Calculated properties

Within r2SCAN+rVV10, the K(110)–OsB2(110) interface is found to have a work of separation of 1.45 J/m², a work of adhesion (at most twice the metal's surface energy) of 0.26 J/m², a contact angle of 0 degrees and a spacing of 2.53 Å.
Within r2SCAN+rVV10, loellingite FeAs2(010) on a hexagonal ZnO(11-20) substrate is found to have a work of separation of 0.99 J/m², a shortest distance across of 1.81 Å and an interface dipole of 0.34 eV.
the CuZn(110)–NiSi(011) interface was studied in r2SCAN+rVV10, where its work of separation equals 2.71 J/m², its work of adhesion (at most twice the metal's surface energy) equals 2.71 J/m², its contact angle equals 47 degrees and its spacing equals 1.73 Å.
Within r2SCAN+rVV10, trigonal SrMg2Sb2(10-11) on a monoclinic Bi2O3(010) substrate is found to have a work of separation of 0.72 J/m², a shortest distance across of 1.91 Å and an interface dipole of 0.22 eV.
Within r2SCAN+rVV10, tetragonal HfH2(101) on a tetragonal ThOSe(001) substrate (remark: this method failed a lab check: work of separation) is found to have a work of separation of 0.88 J/m².
the Ni(111)–Li3PO4(110) interface was studied in r2SCAN+rVV10 (remark: this method failed a lab check: a work of adhesion's change between two substrates), where its work of separation equals 0.60 J/m², its work of adhesion (at most twice the metal's surface energy) equals 0.60 J/m² and its contact angle equals 139 degrees.
Within r2SCAN+rVV10, Os(0001) on Pt2Si(100) (ThH2 structure) is found to have a work of separation of 4.13 J/m², a work of adhesion (at most twice the metal's surface energy) of 4.13 J/m², a contact angle of 82 degrees and a spacing of 2.12 Å.
Pnma Mg2SiO4(100) on I-42d CuBS2(103) was studied in r2SCAN+rVV10, where its work of separation equals 0.74 J/m², its shortest distance across equals 1.93 Å and its interface dipole equals -1.72 eV.
Within r2SCAN+rVV10, the CuZn(110)–Ta2O5(111) interface (remark: this method failed a lab check: a work of adhesion's change between two substrates) is found to have a work of separation of 0.61 J/m², a work of adhesion (at most twice the metal's surface energy) of 0.61 J/m² and a contact angle of 128 degrees.
the TiN(001)–ZnO(11−20) interface was studied in r2SCAN+rVV10 (remark: this method failed a lab check: a work of adhesion's change between two substrates), where its work of separation equals 1.31 J/m², its work of adhesion (at most twice the metal's surface energy) equals 1.31 J/m² and its contact angle equals 106 degrees.
Within r2SCAN+rVV10, Pnma SrRuO3(100) on Ia-3 Gd2O3(110) (remark: this method failed a lab check: work of separation) is found to have a work of separation of 1.75 J/m².
Within r2SCAN+rVV10, I4/mcm Zr2Ni(101) on Cmcm Nb2B3(010) is found to have a work of separation of 4.29 J/m², a shortest distance across of 2.28 Å and a contact potential of -0.58 eV.
rhombohedral CdCl2(0001) on a tetragonal CaMoO4(112) substrate was studied in r2SCAN+rVV10, where its work of separation equals 0.25 J/m², its shortest distance across equals 2.54 Å and its interface dipole equals 0.24 eV.
the Re(0001)–LaAlO3(11−20) interface was studied in r2SCAN+rVV10 (remark: this method failed a lab check: a work of adhesion's change between two substrates), where its work of separation equals 1.48 J/m², its work of adhesion (at most twice the metal's surface energy) equals 1.48 J/m² and its contact angle equals 122 degrees.
BL TaNi2Te2 was studied in r2SCAN+rVV10 (remark: this method failed a lab check: work of separation), where its work of separation equals 0.363 J/m².
P63/mmc Hf(10-10) on P42/mnm Bi2MgO6(100) was studied in r2SCAN+rVV10 (remark: this method failed a lab check: work of separation), where its work of separation equals 10.56 J/m².